DFT results

[DFT-r2SCAN] Ta₃W (space group Immm, orthorhombic): average volume per atom = 17.4 Å³/atom
[N12] Y2CoGe3 (space group Cm): formation energy = -0.77 eV/atom
[PBEsol+SOC] Ag2Te2Se (space group C2/m): calculated Eg = 0.00 eV
[mBEEF] Ga₃InPSb₃ (space group P3m1, trigonal), -2% uniaxial strain parallel to [11̄00]: DOS within ~0.2 eV of EF = 0.066 states/eV per atom